First-principles data

Formula	Case	Method	Remark	Log10 of the rate constant of the reaction from the adsorbed state in s⁻¹ (250 °C)
amorphous SiO2 with 4.1 OH/nm²	reaction [C2H3O2]* + Ru(EtCp)(dmpd) → dmpd* + [C2H3O2]Ru(EtCp) (Ru(EtCp)(dmpd) = (2,4-dimethylpentadienyl)(ethylcyclopentadienyl)ruthenium) at a full inhibitor layer of acetic acid (bound by AcOH + OH* → C2H3O2* + H2O; 3.4 per nm²), less one molecule per cell,, 1.45 nm² cell, gas at 10 Pa	transition-state theory on HSE06-D3(BJ)//r²SCAN+rVV10	not checked against measurements; a higher saddle may lie on the way; from a constrained structure, not a true saddle; one patch of a glass that a learned potential made; the slab has a lower form; with estimated vibrations	-29.9
amorphous HfO2 with 6.7 OH per nm²	reaction O-[C3H7Cl2Si]* + Hf(NMe2)4 → O-Hf(NMe2)3* + [C3H7Cl2Si]NMe2* (Hf(NMe2)4 = tetrakis(dimethylamido)hafnium) at a full inhibitor layer of trichloro(propyl)silane (bound by Si(nPr)Cl3 + H* → SiC3H7Cl2* + HCl; 2.5 per nm²), 1.19 nm² cell, gas at 10 Pa	transition-state theory on ωB97M-V//r²SCAN+rVV10	not checked against measurements; one patch of a glass that a learned potential made; with estimated vibrations	-15.3
β-Si3N4(0001) with 6.0 Si-H and 6.0 NH per nm²	reaction Si-H* + SiMe3(NMe2) → Si-SiMe3* + HNMe2 (SiMe3(NMe2) = (dimethylamino)trimethylsilane), 1.50 nm² cell, gas at 10 Pa	transition-state theory on rev-vdW-DF2//r²SCAN+rVV10	this method missed its lab check on sticking probabilities; with estimated vibrations	-13.4
clean (0001) surface of ruthenium	reaction Ru(PhEt)(Et-chd) → Ru(PhEt)* + Et-chd* (Ru(PhEt)(Et-chd) = (1-ethyl-1,4-cyclohexadiene)(ethylbenzene)ruthenium) at a full inhibitor layer of acetic acid (bound by AcOH → C2H3O2* + ½ H2; 7.6 per nm²), 1.57 nm² cell, gas at 10 Pa	transition-state theory on rev-vdW-DF2//r²SCAN+rVV10	not checked against measurements; a structure isn't fully relaxed; a surface atom is drawn up, over an unknown barrier; from a constrained structure, not a true saddle; its electronic state is in doubt; with estimated vibrations	-46.5
amorphous Al2O3 with 7.2 OH/nm²	reaction O-H* + Mo(MeCp)(CO)2(NO) → O-Mo(CO)2(NO)* + MeCpH (Mo(MeCp)(CO)2(NO) = dicarbonyl(methylcyclopentadienyl)(nitrosyl)molybdenum) at a full inhibitor layer of aniline (bound by aniline + OH* → C6H6N* + H2O; 4.5 per nm²), less one molecule per cell,, 1.11 nm² cell, gas at 10 Pa	transition-state theory on optB88-vdW//r²SCAN+rVV10	not checked against measurements; from a constrained structure, not a true saddle; one patch of a glass that a learned potential made; the slab has a lower form; with estimated vibrations	-35.1
clean (110) surface of tungsten	reaction Zr(NMe2)4 → Zr(NMe2)3* + NMe2* (Zr(NMe2)4 = tetrakis(dimethylamido)zirconium) at a full inhibitor layer of acetylacetone (enol) (bound by Hacac → C5H7O2* + ½ H2; 2.7 per nm²), 1.48 nm² cell, gas at 10 Pa	transition-state theory on rev-vdW-DF2//r²SCAN+rVV10	not checked against measurements; from a constrained structure, not a true saddle; the inhibitors move aside, over an unknown barrier; with estimated vibrations	-14.3